First-principles data

HSE06+D3(BJ) predicts that I substituting for Se in WMoS3Se (P-3m1) (1 in 6) (remark: doubtful: it includes the strain energy of another functional's geometry) has a substitution energy of 1.83 eV.
r2SCAN predicts that Pd_Mn in orthorhombic Al₆Mn (site fraction 1/6) has a substitution energy of -0.86 eV.
r²SCAN+rVV10 predicts that Pb_Ge (site 1 of 2) in iron aluminum germanide (Fe₂AlGe) (Pm3̄m) (site fraction 1/8) (remark: doubtful: the cells may be in different spin or electronic states, so their differences needn't come from the stated change) has a substitution energy of 5.08 eV.
MACE-MPA-0 (machine-learned potential) gives O_N (1-fold site) in LiN₃ (lithium azide) (R3̄m) (site fraction 1/24) (remark: doubtful: the cell's symmetry or starting geometry may have kept it from a lower structure) a substitution energy of -0.45 eV.